In4Ga2Sb3As3 [P-4m2] / PET-MAD-S 1.6 (machine-learned potential) / VRH shear modulus G: 26.38 GPa / VRH-averaged elastic modulus E: 67.42 GPa / elastic constant C11: 88.89 GPa / elastic constant C12: 22.35 GPa / elastic constant C13: 38.99 GPa / elastic constant C33: 77.02 GPa
TiTe3 (titanium tritelluride) [P4/mmm, tetragonal] / MACE-MPA-0 (machine-learned potential) / VRH shear modulus G: 12.56 GPa / VRH-averaged elastic modulus E: 34.70 GPa / elastic constant C11: 65.11 GPa / elastic constant C12: 57.01 GPa / elastic constant C13: 21.28 GPa / elastic constant C33: 111.3 GPa
magnesium ytterbium tungsten oxide Mg2YbWO6 [R3, rhombohedral] / SevenNet-0 (machine-learned potential) / VRH shear modulus G: 60.54 GPa / VRH-averaged elastic modulus E: 157.9 GPa / elastic constant C11: 242.3 GPa / elastic constant C12: 112.7 GPa / elastic constant C13: 85.66 GPa / elastic constant C33: 180.0 GPa
intermetallic CrCo3 [Pm-3m, cubic] / MACE-MPA-0 (machine-learned potential) / VRH shear modulus G: 122.6 GPa / VRH-averaged elastic modulus E: 304.9 GPa / elastic constant C11: 310.7 GPa / elastic constant C12: 141.6 GPa / elastic constant C44: 157.3 GPa / Poisson's ratio ν_H in the Hill approximation: 0.243